DFT results

Sc$_{2}$InN$_{3}$ (I4/mmm) was studied in DFT-LDA, where its computed band gap equals 0.43 eV. cubic BaSrHf2O6 (Fm-3m, No. 225) was studied in GGA-PBEsol, where its volume equals 14.1 Å³ per atom. Within GGA-PBEsol, Co$_{3}$Ni$_{3}$Cu$_{2}$ (Pmm2) ((100) biaxial strain, ε = +2%) is found to have a lattice constant a of 2.408 Å, a lattice constant b of 4.984 Å, a lattice constant c of 7.278 Å, a density of 9.127 g/cm³, a mean distance to the nearest neighbour of 2.408 Å and a shortest distance from Cu to its first shell of neighbours of 2.408 Å. Within GFN1-xTB (tight binding), GaAlAsP (Pm) (-3% strain applied along the [010] axis) is found to have an energy relative to the unstrained cell of 6.235 meV/atom and a uniaxial stress, positive in tension of -3.088 GPa. Within RPBE, BaPbTeSe (R3m) (+1% strain applied along the [0001] axis) is found to have a volume of 38.4 Å³ per atom. Within r2SCAN+rVV10, Fe3NiP4 (Cm) (remark: doubtful) is found to have a net magnetic moment of 0.24 μB per atom. Within DFT-LDA, HgGeSb$_{2}$Te$_{5}$ (P3m1) is found to have a computed band gap of 0.00 eV. Within r2SCAN meta-GGA, ZrRu$_{3}$C (Pm$\bar{3}$m) (at p = 4 GPa) is found to have a computed band gap of 0.00 eV. ZrNbCN (R3m) was studied in GGA-PBE, where its formation energy equals -1.12 eV per atom. Within PET-MAD-S 1.6 (machine-learned potential), SrHfRu$_{4}$Si$_{4}$ (C2/m) ((010) biaxial strain, ε = +1.6%) is found to have a volume of 16.6 Å³ per atom. NiFe (C2/m) (uniaxially strained by +1.6% along [001], zero transverse strain) was studied in GGA-PBE, where its density of states within about 0.2 eV of the Fermi level equals 0.880 states/eV per atom, its mean Fermi velocity equals 3.016 10⁵ m/s, its spin polarisation near the Fermi level equals -63.50 %, its largest spin moment on one atom equals 2.651 μB, its energy relative to the unstrained cell equals 2.599 meV/atom and its uniaxial stress, positive in tension equals 4.808 GPa. In experiments on unstrained Fe0.5Ni0.5 (alloy, Fm-3m), the ordered moment is 2.6 μB (for Fe, neutron diffraction and magnetometry). Within MACE-MPA-0 (machine-learned potential), TaNbC$_{2}$ (R$\bar{3}$m) is found to have a volume of 11.3 Å³ per atom.